Computed values

[RPA@r2SCAN] Li₂SnF₆ (No. 146) (remark: doubtful: it includes the strain energy of another functional's geometry): enthalpy of formation = -2.88 eV per atom
[PET-OMat-S (machine-learned potential)] NbRhNi₂ (No. 123): enthalpy of formation = -0.35 eV per atom
[DFT-PBEsol] PbGe₃O₈ (No. 12): enthalpy of formation = -1.51 eV per atom
[DFT-PBEsol] Ti₂Ru₆C (No. 225): enthalpy of formation = -0.28 eV per atom